Calculated properties

| Compound | Case | Method | Remark | Net spin moment (charge state +1) [μB] | Length of the O atom's shortest bond, to O (charge state +1) [Å] | Intrinsic atomic orbital (IAO) charge of the O atom (charge state +1) [e] | Largest Hirshfeld spin of one atom, on O (charge state +1) [μB] |
|---|---|---|---|---|---|---|---|
| interstitial O near the interface of amorphous Al2O3 on monolayer MoS2 | 5.5 Å into the amorphous Al2O3 from interface 1, bonded to 2 Al + 1 O at charge +1, bonded to 3 Al at charge -2 | HSE06+D3(BJ) | one site in one model | 1 | 1.296 | -0.11 | 0.50 |